Calculations on Li substituting for Mo in TaMoN in P4/nmm (6.25% Li) with HSE06 yield a DOS near EF (about ±0.4 eV) of 0.228 states/eV per atom.
Calculations on a (010) film of LaAcS4 (thickness: approx. 8 Å, indexing: ordered cell, substitution: Lu for outermost Ac) with r2SCAN yield an electron affinity (EA) of 3.39 eV.
Calculations on Sc5Ru4Rh in P4/mmm with PET-MAD-S 1.6 (machine-learned potential) yield a mean atomic volume of 16.3 Å3/atom.
Calculations on Au8NbTi in P4/m with PBEsol yield an E_f of -0.20 eV atom⁻¹.
Calculations on a neutral O vacancy (Vac_{O}) (site 7 of 8) in V4CaO8 in P1 (26-site supercell, all Δμ = 0 relative to the elemental phases) with r2SCAN (remark: doubtful: the cells may differ in a second way, such as a distortion that only some of them made, so their differences needn't come from the stated change) yield a defect formation enthalpy ΔHf of 4.48 eV.
With HSE06, we obtain for the (001) surface of Cd2SiO4 in Fddd (11.8 Å film) a theoretical band gap of 2.89 eV.
With TM, we obtain for a Bi dopant on a Sb site (Bi_{Sb}) (site 2 of 2) in CaSb in R3m (1 out of 16) a theoretical ε(lowest unoccupied) − ε(highest occupied) of 0.000 eV.
With TM, we obtain for SnHgSr in Cmc2_1 (remark: doubtful: the cell isn't fully relaxed) a DOS near EF (about ±0.4 eV) of 0.171 states/eV per atom.
Calculations on the (100) facet of Ti3Hf2Ge4 in P2_1/c (thickness t = 12.9 Å) with r2SCAN yield an avg. NN distance rNN of 2.591 Å, a slab thickness between the outermost nuclei of 11.95 Å and a smallest interatomic separation of 2.527 Å.
Calculations on a Ni dopant on an Ir site (Ni_{Ir}) (next to 2 In and 10 Ir) in InIr8 in I4/mmm (1 out of 24) with r2SCAN+rVV10 yield a DOS near EF (about ±0.4 eV) of 1.094 states/eV per atom.
With r2SCAN+D3(BJ)-ATM, we obtain for ordered Mg0.875Zn0.125Se0.125Te0.875 in Pmm2 an E_f of -1.01 eV atom⁻¹.
With EV93, we obtain for a Sb dopant on a Se site (Sb_{Se}) (next to 2 Mg and 2 Zn) in Zn3Mg3S4Se2 in Cm (1 out of 6) a net spin magnetic moment per cell of 0.996 μB and a highest spin magnetic moment among all atomic sites of 0.293 μB.
With r2SCAN, we obtain for the (11-20) facet of TlRuF6 in R-3m (thickness t = 7.7 Å) (remark: doubtful: it includes the strain energy of another functional's geometry) a surface energy γ of 0.10 J m⁻².
Calculations on a neutral H interstitial defect (H_{i}) in CrHf2N3 in Immm (30-atom simulation cell) with SOGGA11 (remark: doubtful) yield a DOS near EF (about ±0.4 eV) of 0.396 states/eV per atom, a spin polarisation in the vicinity of the Fermi level of -3.61 %, a net spin magnetic moment per cell of 7.692 μB and a highest spin magnetic moment among all atomic sites of 2.267 μB.
With r2SCAN+D3(BJ), we obtain for a sheet of ordered HfS1.2Se0.8 in C2/m (1 ML) (remark: doubtful) an average electron effective mass of 0.58 m0.
Calculations on Tl2MgSiTeSe3 in Cm with PBEsol yield an E_f of -0.56 eV atom⁻¹.
With mTASK, we obtain for the (100) surface of InAl2P2Sb in Imm2 (12.3 Å film) an electron affinity (EA) of 3.57 eV.
With PET-MAD-S 1.6 (machine-learned potential), we obtain for Cu4BaP2 in R-3m a GH of 25.09 GPa, a polycrystalline Young's modulus (Hill) of 68.61 GPa, an elastic constant C11 of 157.0 GPa, an elastic constant C12 of 67.42 GPa, an elastic constant C13 of 43.43 GPa and an elastic constant C33 of 154.1 GPa.
Calculations on a Cd dopant on a Ga site (Cd_{Ga}) in Ga2Mg5 in C2/c (1 out of 8) with PBEsol+D3(BJ) yield a DOS near EF (about ±0.4 eV) of 0.346 states/eV per atom.
With vdW-DF-cx, we obtain for the (11-20) facet of FeRbO6I in P312 (thickness t = 7.5 Å) (remark: doubtful: it includes the strain energy of another functional's geometry) a surface energy γ of 0.85 J m⁻².
With PBEsol+DMFT, we obtain for the (010) surface of Ta2NbAsP2 in Amm2 (5.0 Å film) a theoretical band gap of 0.00 eV.
With MACE-MPA-0 (machine-learned potential), we obtain for CrMo2W in F-43m a bulk elastic modulus of 327 GPa.
With r2SCAN+rVV10, we obtain for a Li dopant on a Bi site (Li_{Bi}) in trirutile Bi2MgO6 (1 out of 8) a substitution energy E_sub of 5.75 eV.
With r2SCAN, we obtain for Te substituting for Br in NaHClBr in Cm (1 in 9) a net spin magnetic moment per cell of 1 μB and a highest spin magnetic moment among all atomic sites of 0.378 μB.